First-principles data

Compound, Space group, System, Theory, Remark, Result
diamond cubic Si, #227, "P substitutional, under the most favourable growth conditions for the dopant, Δμ_P = -0.36 eV and Δμ_Si = 0 eV relative to the elemental phases", r2SCAN with HSE06 band edges, not checked against measurements, defect formation energy at the valence band maximum (q = +1) -0.30 eV; formation energy for EF in the middle of the band gap 0.27 eV
Ru, #194, "cleavage along a (0001) plane doped with P at Ru sites, 1 P per 4 primitive in-plane unit cells (planar density 3.95 × 10¹⁴ cm⁻²), electrically neutral cell, fracture plane between layers initially 2.13 Å apart", RPBE on rescaled r2SCAN geometries, not checked against measurements, Griffith work of fracture after relaxation (both fracture surfaces together) 3.85 J/m^2
gaseous SnH2Et2, -, -, PBE0-D3(BJ), -, "molecular dipole 0.89 D; HOMO eigenvalue -7.36 eV; theoretical HOMO-LUMO separation 7.13 eV; E_ZPE 376.2 kJ/mol; S⦵(298 K) 389 J/(mol K); strongest infrared absorption peak, harmonic wavenumber 1899 cm⁻¹"
"one Au atom on free-standing pristine monolayer 1H-WSe2, at 2% biaxial tension", -, "where it lands, in a periodic sheet of 81 atoms", HSE06+rVV10 on r2SCAN+rVV10 geometries, -, highest occupied molecular orbital (HOMO) energy with respect to the vacuum on the atom's side of the sheet -5.08 eV; lowest unoccupied level relative to vacuum on the atom side -4.23 eV
porous organosilicate glass (SiCOH) with a CH3:Si ratio of 2:3 (Si₂₇C₁₈O₄₅H₅₄ model), -, "one HCl molecule, diffusion bottleneck in a single cell, its center 3.03 Å from the closest atom of the guest-free glass, closest contact d(H···H) = 2.36 Å", r2SCAN on r2SCAN+rVV10 geometries, "not checked against measurements; the glass is a bond-switching model; the gas only turns or shifts at the saddle; the top is approximate, as no saddle converged", "ETS − E_gas for permeation (TS: highest point of the easiest path through the glass, gas: free-gas reference state) -0.09 eV; migration barrier from the lowest-energy site to the highest saddle point on the most favorable path through the glass 0.17 eV"
gaseous LaCp3, -, name: tris(cyclopentadienyl)lanthanum, ωB97M-V//ωB97X-D3(BJ), -, "ΔE_relax (cation, neutral geometry → cation geometry) -0.17 eV; ΔE_relax (anion, neutral geometry → anion geometry) -0.10 eV"
"oxygen interstitial defect in a-In-Zn-O, In/Zn = 1/3", -, "at a site where it rests at charge 0 as a peroxide ion, with O bonded to Zn at 2.00 Å, Zn at 2.08 Å, Zn at 2.22 Å, and O bonded to Zn at 2.04 Å, In at 2.13 Å, Zn at 2.13 Å", r²SCAN, "a learned potential made the glass; not checked against measurements, and a related check on crystals missed; the RPA puts such levels lower in energy; one site in one model", trap depth Ec − Et (0/-2) 0.46 eV
Cl⁻ + GeCl₂⁺ ion-pair channel of gas-phase GeCl₃ under electron impact, -, -, B2GP-PLYP-D3(BJ)//ωB97X-D3(BJ), not checked against measurements, thermodynamic energy threshold E_thr at 0 K 8.49 eV